Simulation summary

| formula | case | method | remark | average distance from Sc to its nearest neighbors [angstrom] | shortest Sc nearest-neighbor distance [angstrom] | longest Sc nearest-neighbor bond length [angstrom] | deviation of the scandium position from the ideal site [angstrom] | mean nearest-neighbour distance at the substitution site in the pristine host [angstrom] |
|---|---|---|---|---|---|---|---|---|
| InGaZnO4 (R3m) with Sc on 6.25% of the Zn sites (7.7×10²⁰ cm⁻³) | crystal with Ga and Zn in separate layers, periodic array of neutral dopants, at the undoped r2SCAN lattice, site symmetry 3m | r2SCAN | not checked against measurements | 2.010 | 2.010 | 2.012 | 0.06 | 1.987 |